| Formula | Space group | Theory | Compression modulus [GPa] |
|---|---|---|---|
| Pd9 Sb1 V2 | P4/mmm, tetragonal | DFT-r2SCAN | 172 |